Computed values

[r²SCAN+U] Ni0.75Ca0.25Nb2O6 (Pbcn), substitutionally disordered alloy: ΔHf = -2.78 eV atom⁻¹
[r²SCAN with HSE06 band edges] La3YO6 (Ia-3), native O interstitial (O_i), optimal growth conditions for forming the defect (remark: further charges may be stable): defect formation energy at mid-gap = -0.09 eV